Calculated properties

Compound  Space group  System  Theory  Average DOS within approximately ±0.2 eV of the Fermi level [states/eV per atom]
In3Se2S2  C2/m  (110) surface plane, film thickness 11.1 Å  BEEF-vdW  0.255